Calculated properties

crystal	space group	system	functional	remark	result
hydroxylated (-111) face of monoclinic-phase HfO<sub>2</sub> bearing 2.3 terminal and 2.3 bridging OH groups per square nanometer	-	C atom (in C13H17HfO; bonded to 3 H and O) of the adsorbed product of the step O-H* + Hf(MeCp)2Me(OMe) → O-Hf(MeCp)2(OMe)* + CH4, coverage = 0.76/nm2	HSE06 ΔSCF on r2SCAN+rVV10 geometries	its lab check passed, but had no case like this; the product may have lower forms	C 1s core ionization energy (relative to the vacuum level of the surface with no adsorbate, calibrated using one experimental peak) 291.34 eV
pair of neutral Sr and Pt atoms in vacuum	-	lowest electronic state found, unrestricted calculation	scalar-relativistic Hartree-Fock	unlike r2SCAN's	net number of unpaired electrons at 0.45 Å 2
Si<sub>3</sub>N<sub>4</sub> (amorphous, surface NH<sub>2</sub>: 4.3 nm⁻², surface NH: 4.3 nm⁻²)	-	etch step (*N)2(*NH)Si(NH2) + H2O(g) → (*N)(*NH)Si(NH2)(OH) + *NH (H2O breaking the Si-N back bond (to *N)), Si center with Si-N distances of 1.71, 1.71, 1.81 and 1.85 Å before reaction, 1.85 Å bond cleaved, 1.16 nm² simulation cell	transition-state theory on rev-vdW-DF2//r2SCAN+rVV10	r2SCAN+rVV10 missed its lab check on barriers; a higher saddle may lie on the way; its edge-sharing tetrahedra may be unusually reactive; one patch of a glass that a learned potential made; one site of one small amorphous model; the surface is metastable, as it has a lower form	base-10 logarithm of the reaction rate in s⁻¹ per unoccupied site, starting from the gaseous reactant at 1 Torr and 25 °C -12.8; base-10 logarithm of the reaction rate in s⁻¹ per unoccupied site, starting from the gaseous reactant at 1 Torr and 250 °C -6.8; base-10 logarithm of the reaction rate in s⁻¹ per unoccupied site, starting from the gaseous reactant at 1 Torr and 600 °C -3.5; log10 k (k in s⁻¹, reaction from the adsorbed state, 25 °C) -12.1; log10 k (k in s⁻¹, reaction from the adsorbed state, 250 °C) -1.9; log10 k (k in s⁻¹, reaction from the adsorbed state, 600 °C) 3.5
cubic yttria	Ia-3	nitrogen at the oxygen position (N<sub>O</sub>), charge 0, spin 1/2, about C1 symmetry, nucleus: O with 4 Y at 2.26 to 2.32 Å, 2.94 Å from the atom with the most spin	DD-PBE0 on HSE06 geometries	-	¹⁷O hyperfine coupling (A<sub>xx</sub> + A<sub>yy</sub> + A<sub>zz</sub>)/3 -3.84 MHz; ¹⁷O dipolar hyperfine coupling T (A∥ = a<sub>iso</sub> + 2T) -3.26 MHz; oxygen-17 quadrupole coupling constant (QCC) -0.89 MHz; Voronoi spin population of the atom 0.018 electrons
wurtzite AlN	P63mc	C on Al's site, charge +1	r2SCAN	-	avg. Bader charge (4 N sites, 1.6 Å from defect center) -1.86 e; avg. Bader charge (6 Al sites, 3.0 Å from defect center) 2.39 e; avg. Bader charge (6 Al sites, 3.1 Å from defect center) 2.39 e
bond-breaking step MoOCl<sub>4</sub>* → MoCl<sub>4</sub>* + O* on chlorine-precovered molybdenum (110), 5.3 Cl nm⁻²	-	slab area 1.12 × 10⁻¹⁴ cm² per cell	harmonic transition-state theory on optB88-vdW//rev-vdW-DF2	the same calculation in rev-vdW-DF2 missed its lab check on clean surfaces' barriers; the saddle has no imaginary mode on a rigid slab; the layer rearranges into a higher form than its reference, and a lower one may exist; the barrier may be too low, as DFT didn't follow the whole path	log10 of the reactive uptake coefficient at 300 °C, excluding site blocking by the layer 0.0
α-cristobalite SiO2(101) with 4.9 single silanols per nm²	-	reaction O-H* + B2H6 → O-B2H5* + H2 (first ligand exchange), 1.63 nm² cell	transition-state theory on HSE06-D3(BJ)//r2SCAN+rVV10	r2SCAN+rVV10 missed its lab check on barriers; a lower path may exist; other bonds change too	log10 of the surface reaction rate constant in s⁻¹, starting from the adsorbed state, at 300 °C 3.4; log10 of the surface reaction rate constant in s⁻¹, starting from the adsorbed state, at 400 °C 4.6
reaction Al(MeCp)I* → Al(MeCp)* + I* on Al/Sc-terminated Al3Sc(111)	-	-	harmonic transition-state theory on r2SCAN+rVV10//rev-vdW-DF2	the same calculation in rev-vdW-DF2 missed its lab check on barriers; an adsorbate has partly split	log10 of the rate constant of the forward reaction in s⁻¹ at 200 °C 11.8; log10 of the rate constant of the forward reaction in s⁻¹ at 300 °C 11.9; log10 of the rate constant of the forward reaction in s⁻¹ at 400 °C 12.0